Simulation summary

Q: What does r2SCAN+rVV10 give for the reaction Na-O + H2O → Na-OH + H-O of one molecule with one Na-O bond in amorphous Na2Si2O5 (at one 2.33 Å bond picked as typical, with the attacked Na bonded to 5 O, and the leaving O to 1 Si and 3 Na at angles of 94°, 101° and 113° to the bond, with the molecule beside it, before it reacts) (remark: a learned potential made the glass; other bonds change too)?
A: The atoms-in-molecules (AIM) charge on the Na undergoing attack is 0.87 e, the leaving O Bader charge is -1.61 e, the atoms-in-molecules (AIM) net charge of the molecule's oxygen is -1.34 e and the Bader charge of the transferred hydrogen is 0.62 e.